4H-SiC, carbon interstitial paired with an interstitial nitrogen atom, 4H polytype, charge 0, spin 1/2, about C1 symmetry, nucleus: C with 1 C at 1.43 Å and 3 Si at 1.85 to 1.90 Å, 1.43 Å from the atom with the most spin by r2SCAN on HSE06 geometries (remark: this charge is never the stable one; in a test radical the isotropic part was over 25% off the all-electron value) → isotropic ¹³C hyperfine coupling a -6.80 MHz, axial ¹³C hyperfine coupling b (A∥ = a + 2b) 6.35 MHz